DFT results

| Crystal | Space group | Case | Functional | Remark | Isotropic part of the ⁷⁵As hyperfine interaction [MHz] | Axial hyperfine interaction parameter b for ⁷⁵As (where A∥ = a + 2b) [MHz] |
|---|---|---|---|---|---|---|
| zinc-blende GaAs | F-43m | Ga on As's site, charge +1, spin 3/2, about Td symmetry, nucleus: As with 4 Ga at 2.45 Å, 8.03 Å from the atom with the most spin, mean of 12 alike | r²SCAN on HSE06 geometries | the ground state is unsure; the isotropic part lacks core polarization; in a test radical the isotropic part was over 25% off the all-electron value | 6.04 | 2.24 |